DFT results

(001) Ba3Pd4Zn4 surface (space group I-43m), 7.9 Å film / r²SCAN+SOC / surface energy γ: 0.84 J/m^2
(100) ZrNb2C2 surface (space group Immm), 4.8 Å film / HSEsol (remark: doubtful: it includes the strain energy of another functional's geometry) / surface energy γ: 3.54 J/m^2
(110) Cs3H2F surface (space group I4/mmm), 12.2 Å film / PET-MAD-S 1.6 (machine-learned potential) / surface energy γ: 0.12 J/m^2
Ba4IrCuZn2 (space group P-6m2), (11-20) surface, 11.1 Å film / PET-OMat-S (machine-learned potential) / surface energy γ: 0.38 J/m^2
(100) MgRuGa surface (space group Amm2), 10.5 Å film / DFT (r2SCAN) / surface energy γ: 1.38 J/m^2
(100) HfV2P surface (space group Cmcm), 6.7 Å film / DFT (r2SCAN) / surface energy γ: 2.77 J/m^2
(10-10) Au3Bi5Sb surface (space group P31m), 5.9 Å film / vdW-DF-cx (remark: doubtful: it includes the strain energy of another functional's geometry) / surface energy γ: 0.70 J/m^2
Cs2MoOBr5 (space group I4mm), (100) surface, 11.2 Å film / DFT (LDA) (remark: doubtful: it includes the strain energy of another functional's geometry) / surface energy γ: 0.15 J/m^2